Computed values

formula & case & functional & shortest distance from the molecule's Ru to an inhibitor's H [angstrom] & height of the precursor's Ru relative to the undisturbed layer's topmost non-H atom [angstrom] & net Bader charge of the adsorbed molecule [e] \\
\hline
clean TiN(100) surface & bis(cyclopentadienyl)ruthenium adsorbed on a full inhibitor layer of pyridine (bound by pyridine → C5H4N* + ½ H2; 4.5 per nm²), less one molecule per cell,, 1.78 nm² cell & r2SCAN+rVV10 & 3.06 & 2.7 & 0.01 \\
clean (0001) facet of Ru & bis(cyclopentadienyl)ruthenium adsorbed on a full inhibitor layer of trimethoxy(propyl)silane (bound by Si(nPr)(OMe)3 → SiC6H15O3* + ½ H2; 1.9 per nm²), 1.57 nm² cell & r2SCAN+rVV10 & 3.02 & 1.4 & 0.01 \\